First-principles data

At the transition-state theory on HSE06-D3(BJ)//r²SCAN+rVV10 level, the reaction WF5* + H2 → WHF4* + HF on amorphous HfO2 with 6.7 OH per nm², carrying the product of O-H* + WF6 → O-WF5* + HF (1.19 nm² cell, gas at 10 Pa) (remark: not checked against measurements; one patch of a glass that a learned potential made; the precursor's own reaction is doubtful) shows a Arrhenius activation energy of the reaction from the adsorbed state (250 °C) of 1.67 eV, a log10 of the rate constant of the reaction from the adsorbed state in s⁻¹ (250 °C) of -5.6, a log10 of the reverse rate constant in s⁻¹ (250 °C) of 1.4 and a log10 of the reaction probability per collision (250 °C) of -18.6.